First-principles data

DFT (r2SCAN) gives a neutral La vacancy in La<sub>3</sub>HfSb<sub>5</sub> (P6<sub>3</sub>/mcm, hexagonal) (36-atom host supercell) an avg. 1NN radial relaxation around the defect (+ outward, − inward) of -0.001 Å and a largest displacement magnitude among host-lattice atoms of 0.196 Å.
r2SCAN+SOC gives Sc<sub>3</sub>Zr (C2/m, monoclinic) a mean density of states in a window of roughly ±0.4 eV centred on E<sub>F</sub> of 1.495 states/eV per atom.
MACE-MPA-0 (machine-learned potential) gives Al substituting for In in Mg6RhIn2 (P31m) (1 in 12) a substitutional energy of 0.34 eV.
r2SCAN-L gives InAlS<sub>2</sub> (P-1, triclinic) an electron effective mass of 0.24 m₀.
DFT (r2SCAN) gives Mo<sub>3</sub>WS<sub>6</sub> (Pm, monoclinic) an E<sub>form</sub> of -0.78 eV per atom.
DFT-PBEsol predicts that BaN<sub>3</sub>Cl (P2<sub>1</sub>/m, monoclinic) has a V/N of 18.7 Å^3/atom.
hybrid DFT (HSE06) gives Cr substituting for Al in AlSb (F-43m) (1 in 16) (remark: doubtful: the step to a band edge, which was taken from another method's bands, may not hold here) a computed largest energy gap near the Fermi level of 0.773 eV. When undoped AlSb (F-43m) is measured, the band gap is 1.6 eV (300 K).
DFT (r2SCAN) gives a Zn-for-Mn substitution in YMn2Pd9 (#123) (1 in every 4 substituted) (remark: not the ground state) a mean density of states in a window of roughly ±0.4 eV centred on E<sub>F</sub> of 0.729 states/eV per atom, a spin polarization ratio near the Fermi energy of -8.69 %, a net spin magnetization integrated over the cell of 14.19 Bohr magnetons and a largest local spin magnetic moment μ<sub>spin</sub> of 4.292 Bohr magnetons.
PET-OMat-S (machine-learned potential) gives SnZn<sub>3</sub>S<sub>4</sub> (P-43m, cubic) a V/N of 23.5 Å^3/atom.
hybrid DFT (HSE06) predicts that a (11-20)-oriented NiAgCu<sub>4</sub> surface (P-3m1, trigonal) (7.8-Å-thick slab) has a mean density of states in a window of roughly ±0.2 eV centred on E<sub>F</sub> of 0.292 states/eV per atom, a spin polarization ratio near the Fermi energy of -3.04 % and a largest local spin magnetic moment μ<sub>spin</sub> of 0.949 Bohr magnetons.
HISS gives a (11-20)-oriented YAgAl<sub>4</sub>Ge<sub>2</sub> surface (R-3m, rhombohedral) (6.3-Å-thick slab) (remark: doubtful) an E<sub>vac</sub> − E<sub>CBM</sub> of 3.95 eV.
r2SCAN+D3(BJ) gives I at the Te position (site 6 of 7) in Zr<sub>3</sub>TiSeTe<sub>7</sub> (P3m1, trigonal) (1/21 substitution) a substitutional energy of -0.45 eV.
DFT (r2SCAN) predicts that a (001)-oriented YCu<sub>4</sub>P<sub>2</sub> surface (P4<sub>2</sub>/mnm, tetragonal) (7.5-Å-thick slab) has a mean density of states in a window of roughly ±0.2 eV centred on E<sub>F</sub> of 0.272 states/eV per atom.
hybrid DFT (HSE06) gives a (001)-oriented LaIr<sub>4</sub>B<sub>4</sub> surface (P4<sub>2</sub>/n, tetragonal) (5.9-Å-thick slab) a work function Φ of 4.29 eV.
DFT-PBEsol gives ZrNiIr (Imma, orthorhombic) (remark: doubtful: the cell and its end members may not have kept one structure) an excess enthalpy over a mechanical mixture of Fd-3m ZrNi<sub>2</sub> and Fd-3m ZrIr<sub>2</sub> of -91.52 meV/atom.
DFT-PBEsol predicts that a (001) surface slab of MgScNi (approximately 8 Å thick, indexed in the ordered unit cell, with Cd on the outermost Mg sites) has a work function Φ of 3.74 eV.
GAM gives a (11-20)-oriented Y<sub>3</sub>N<sub>2</sub> surface (R-3m, rhombohedral) (3.5-Å-thick slab) a work function Φ of 2.80 eV.
hybrid DFT (HSE06) gives a neutral O interstitial in KMnF<sub>4</sub> (P2<sub>1</sub>/c, monoclinic) (24-atom host supercell) a computed largest energy gap near the Fermi level of 3.532 eV, a computed occupied-unoccupied gap of 3.532 eV, a net spin magnetization integrated over the cell of 16 Bohr magnetons and a largest local spin magnetic moment μ<sub>spin</sub> of 3.786 Bohr magnetons.
DFT (r2SCAN) gives Fe substituting for Pt in NbPtSi (Pnma) (1 in 8) a substitutional energy of 0.93 eV.
DFT-PBEsol gives CsRbNa<sub>2</sub>Cd<sub>2</sub>O<sub>4</sub> (C2, monoclinic) a mean electronic dielectric constant ε<sub>∞</sub> of 3.970 and a long-wavelength refractive index n<sub>∞</sub> averaged over polarisation directions of 1.993.
hybrid DFT (HSE06) gives RbLiCl2 (Cmcm) a unit-cell parameter a of 4.148 Å, a unit-cell parameter b of 14.50 Å, a lattice parameter c of 7.262 Å, a calculated density of 2.484 g/cm3, a mean nearest-neighbour (NN) spacing of 2.613 Å and a minimum distance between any two atoms of 2.347 Å.
MACE-MPA-0 (machine-learned potential) predicts that CaCuAs (I4<sub>1</sub>md, tetragonal) has an incompressibility of 64 GPa.
DFT (r2SCAN) predicts that a (100)-oriented Ti<sub>4</sub>Fe surface (I4/m, tetragonal) (10.6-Å-thick slab) has a computed bandgap of 0.00 eV.
DFT (LDA) gives CuIn<sub>3</sub> (P2<sub>1</sub>/m, monoclinic) a computed bandgap of 0.00 eV.